Compound  Symmetry  Case  Functional  Formation energy E_f [eV]
ZrSi₅N₈  I4̄  Vac_Si[0] defect (site 1 of 2), relative to the pure elements, supercell of 28 atoms  PET-OMat-S (machine-learned potential)  7.32